Calculated properties

* AuCa₂Sr [P4/mmm], neutral vacant Sr site (VSr), 32 atoms per supercell: HSE06 average DOS within approximately ±0.4 eV of the Fermi level 0.787 states/eV per atom
* Ag₂AuSe₄Si [I4̄2m]: r2SCAN average DOS within approximately ±0.4 eV of the Fermi level 0.470 states/eV per atom